At the DFT (PBEsol) level, the (11-20) facet of Nb1 P1 [P-6m2, #187] (9.9 Å film) shows an E_surf of 2.63 J/m². At the DFT (PBE) level, the (11-20) surface of CuInO2 [P3m1] (6.9 Å film) shows an E_surf of 0.63 J/m². According to DFT (PBEsol), the (010) facet of In1 N4 Sc3 [C2/m, #12] (6.4 Å film) has an E_surf of 2.39 J/m². At the PET-OMat-S (machine-learned potential) level, the (100) facet of Al2 In1 Sb3 [Imm2, #44] (8.9 Å film) shows an E_surf of 0.46 J/m². According to DFT-LDA, the (10-10) facet of Ga1 Se1 [P63/mmc, #194] (9.8 Å film) (remark: doubtful: it includes the strain energy of another functional's geometry) has an E_surf of 0.52 J/m². According to DFT (PBE), the (001) surface of galena (PbS) [Fm-3m] (15.0 Å film) has an E_surf of 0.20 J/m². At the PW91 level, the (11-20) facet of Ge1 Ni2 [P63/mmc, #194] (4.0 Å film) (remark: doubtful: it includes the strain energy of another functional's geometry) shows an E_surf of 1.38 J/m². According to MEAM (force field), the (010) facet of Co1 Fe3 Ni2 [C2/m, #12] (3.6 Å film) has an E_surf of 2.07 J/m². At the DFT (PBEsol) level, the (001) surface of Ti2Pd3 [Cmcm] (9.3 Å film) (remark: doubtful: it includes the strain energy of another functional's geometry) shows an E_surf of 1.76 J/m². According to DFT (PBE), the (10-10) facet of Al1 N1 (10.8 Å film) has an E_surf of 2.13 J/m². According to DFT (PBEsol), the (001) facet of Nb1 O4 Y1 [P2/c, #13] (10.5 Å film) has an E_surf of 1.02 J/m². According to DFT (PBEsol), the (11-20) surface of Ga2AlSb3 [P3m1] (8.8 Å film) (remark: doubtful: it includes the strain energy of another functional's geometry) has an E_surf of 0.59 J/m².